Within r2SCAN, Tl at the Σ5 (310)[001] symmetric tilt grain boundary in fcc Au (one solute atom per 0.54 nm²) (remark: not checked against measurements) is found to have a ΔE_seg,FS from substitutional bulk Au, minimum-energy site on either fracture surface, negative if bound of -1.43 eV.